Computed values

When ZnCoAl4O8 (F-43m, no. 216) is calculated with r²SCAN+U, the magnetic moment per atom is 0.00 μB per atom.
We ran r2SCAN meta-GGA on LiCoB4 (Pbam, no. 55) (remark: the magnetic order is undecided) and found that its magnetic moment per atom is 0.00 μB per atom.
When GaGe2As (R3m) is calculated with r²SCAN+rVV10, the magnetic moment per atom is 0.00 μB per atom.
We ran r²SCAN+U on Na6Cu3Ti2GeO12 (P-1) (remark: the magnetic order is undecided) and found that its magnetic moment per atom is 0.12 μB per atom.
We ran GGA-PBEsol on BeW6O12 (R3, no. 146) and found that its magnetic moment per atom is 0.00 μB per atom.
We ran r²SCAN+U on Fe8O9 (P-1) and found that its magnetic moment per atom is 0.00 μB per atom.
When ScTiRuRh (P4mm, no. 99) is calculated with r2SCAN meta-GGA, the magnetic moment per atom is 0.00 μB per atom.
When Tl3InSe3 (P-1) is calculated with r²SCAN+rVV10, the magnetic moment per atom is 0.00 μB per atom.
We ran r²SCAN+U on CuBeF4 (C2/c, no. 15) and found that its magnetic moment per atom is 0.00 μB per atom.
We ran r2SCAN meta-GGA on RuSb3 (Im-3) (remark: the magnetic order is undecided) and found that its magnetic moment per atom is 0.04 μB per atom.
We ran HSE06 hybrid DFT on K2ZnGeS4 (C2/c) and found that its magnetic moment per atom is 0.00 μB per atom.
When Cu2GeO3 (Cmc21, no. 36) is calculated with r²SCAN+U, the magnetic moment per atom is 0.00 μB per atom.
We ran r2SCAN meta-GGA on BiNiO3 (P21/c, no. 14) and found that its magnetic moment per atom is 0.00 μB per atom.
When PtHf5Sn6S24 (P-31m, no. 162) is calculated with rev-vdW-DF2, the magnetic moment per atom is 0.00 μB per atom.
When KNdO2 (P63/mmc) is calculated with r²SCAN+rVV10 (remark: 4f moments left out), the magnetic moment per atom is 0.00 μB per atom.
We ran r2SCAN meta-GGA on IrAl4 (Cmmm) and found that its magnetic moment per atom is 0.00 μB per atom.
We ran r2SCAN meta-GGA on Ca6MgZrIr (P4/nmm, no. 129) (remark: the magnetic order is undecided) and found that its magnetic moment per atom is 0.06 μB per atom.
When NiCu5Be7 (R3m, no. 160) is calculated with r2SCAN meta-GGA, the magnetic moment per atom is 0.00 μB per atom.
We ran r²SCAN+rVV10 on ordered KCdWTe2Br1.5Cl1.5 (P3, no. 143) and found that its magnetic moment per atom is 0.00 μB per atom.
When Zn7Al2O14H14Br6F4 (P-1, no. 2) is calculated with r²SCAN+rVV10, the magnetic moment per atom is 0.00 μB per atom.
When Pd5Au2O8 (Fdd2, no. 43) is calculated with r2SCAN meta-GGA, the magnetic moment per atom is 0.00 μB per atom.
When La3Ag3Bi4 (I-43d) is calculated with r²SCAN+rVV10, the magnetic moment per atom is 0.00 μB per atom.
When ZnBe3Se4 (P63mc, no. 186) is calculated with r²SCAN+rVV10, the magnetic moment per atom is 0.00 μB per atom.
We ran r2SCAN meta-GGA on MgSc6SiO12 (R-3, no. 148) and found that its magnetic moment per atom is 0.00 μB per atom.
When LaAsO (Cmcm, no. 63) is calculated with DFT-LDA, the magnetic moment per atom is 0.00 μB per atom.
We ran r2SCAN meta-GGA on Sc4Zr2SiS5 (C2/m, no. 12) and found that its magnetic moment per atom is 0.00 μB per atom.
We ran r2SCAN meta-GGA on BeB2S4 (Pc, no. 7) and found that its magnetic moment per atom is 0.00 μB per atom.
When Fe9Sn (P4/m, no. 83) is calculated with r2SCAN meta-GGA, the magnetic moment per atom is 2.37 μB per atom.
We ran r2SCAN meta-GGA on MgTiN2 (Fd-3m) and found that its magnetic moment per atom is 0.00 μB per atom.
When Ca5Al6O14 (Cmc21) is calculated with r2SCAN meta-GGA, the magnetic moment per atom is 0.00 μB per atom.
When Ca2AgAuO4 (Cmce) is calculated with r2SCAN meta-GGA, the magnetic moment per atom is 0.00 μB per atom.
We ran r2SCAN meta-GGA on Ni3Sb (I4/mmm) and found that its magnetic moment per atom is 0.00 μB per atom.